DFT results

DFT (PBEsol) gives AuTlTe₂ (I-4m2) an electronic density of states near the Fermi level (within about 0.2 eV) of 0.500 states/eV per atom and a mean carrier speed at the Fermi energy of 6.576 10⁵ m/s. r2SCAN meta-GGA gives TiMoN₂ (P-6m2) an electronic density of states near the Fermi level (within about 0.2 eV) of 0.411 states/eV per atom and a mean carrier speed at the Fermi energy of 4.364 10⁵ m/s. DFT-LDA gives HfPtSe₂Te₂ (Pm) an electronic density of states near the Fermi level (within about 0.2 eV) of 0.250 states/eV per atom. DFT (PBEsol) gives Co₂PtSi₆ (Immm) (biaxial ε∥ = -0.75%, (100) plane) an electronic density of states near the Fermi level (within about 0.2 eV) of 0.294 states/eV per atom, an energy relative to the unstrained structure of 1.498 meV atom⁻¹ and a mean in-plane stress (negative in compression) of -2.260 GPa. DFT (PBEsol) predicts that Nb₂CN (P3m1) (ε = +3.6% along [1-100], all other strain components zero) has an electronic density of states near the Fermi level (within about 0.2 eV) of 0.695 states/eV per atom, a mean carrier speed at the Fermi energy of 3.678 10⁵ m/s, an energy relative to the unstrained structure of 11.71 meV atom⁻¹ and a σ (uniaxial, tension positive) of 7.997 GPa. SCAN predicts that AlSi₂Se₆ (C222) has an electronic density of states near the Fermi level (within about 0.2 eV) of 0.668 states/eV per atom. DFT-LDA predicts that InW₃ (Fm-3m) has an electronic density of states near the Fermi level (within about 0.2 eV) of 0.799 states/eV per atom and a mean carrier speed at the Fermi energy of 4.076 10⁵ m/s. rev-vdW-DF2 gives ordered CdS₀.₅Se₀.₅ (R-3m) (remark: doubtful) an electronic density of states near the Fermi level (within about 0.2 eV) of 0.133 states/eV per atom.